Computed values

Within DFT-r2SCAN, TiAuZn2 (Fm-3m) is found to have a lattice parameter a of 6.231 Å, a calculated density of 10.31 g/cm^3, an average distance from each atom to its closest neighbor of 2.698 Å and a shortest interatomic distance of 2.698 Å.

Within DFT-PBEsol, Fe substituting for Ir in TiTaIr2Co4 (P4mm) (1 in 8) is found to have a substitution energy of 0.61 eV.

Within TPSSh, Pb substituting for Sc (site 2 of 2) in Y2Sc2GaN5 (R3m) (1 in 6) is found to have a calculated max. energy gap near E_F of 0.662 eV, a total magnetization of the cell of 1 μB and a highest spin moment of any atom of 0.229 μB.

Within r²SCAN+D3(BJ)+SOC, the (10-10) surface of Rh2Au3Zn4 (P-3m1) (3.7 Å film) is found to have an electron work function of 4.65 eV.

Mn substituting for Fe in Hf2Fe2Zn (P4/mbm) (1 in 12) was studied in DFT-HSE06, where its average DOS within approximately ±0.4 eV of the Fermi level equals 0.521 states/eV per atom, its DOS spin polarization near E_F equals 9.24 %, its total magnetization of the cell equals 21.1 μB and its highest spin moment of any atom equals 2.914 μB.

Within PBEsol+SOC, a substitutional bismuth impurity at the sulfur site (next to 2 Co, 1 Cr and 1 Mg) in MgCoCrS4 (Imma) (1/16 substitution) (remark: doubtful: the moment doesn't fit the electron count, so bands are partly filled on this k-mesh) is found to have a total magnetization of the cell of 12.83 μB, a highest spin moment of any atom of 2.949 μB and a largest absolute orbital contribution to an atom's magnetic moment of 0.076 μB.

In experiments on TiO2 (anatase, I41/amd), the mean surface energy is 0.7 J/m². The (101) surface of anatase (TiO2) (7.0 Å thin film) was studied in Buckingham (force field), where its surface energy equals 1.39 J/m^2.

Within AM05, a neutral sulfur-on-selenium antisite (site 2 of 5) in TaSn2SSe5 (P3m1) (cell size N_atoms = 36) is found to have an average DOS within approximately ±0.4 eV of the Fermi level of 0.245 states/eV per atom.

Within r²SCAN+SOC, Pt substituting for Ru in TaRuRh2 (P4/mmm) (1 in 8) (remark: doubtful: it includes the strain energy of another functional's geometry) is found to have a substitution energy of -1.06 eV.

MgPt7Sb2P2 (C2/m) was studied in HSE12s, where its average DOS within approximately ±0.4 eV of the Fermi level equals 0.342 states/eV per atom.

LaCo2Zn5 (Immm) was studied in HSE12s, where its average DOS within approximately ±0.2 eV of the Fermi level equals 0.404 states/eV per atom.

Within DFT-PBEsol, Zr3Co2Au (P4/mmm) is found to have a magnetic moment per atom of 0.00 μ_B/atom.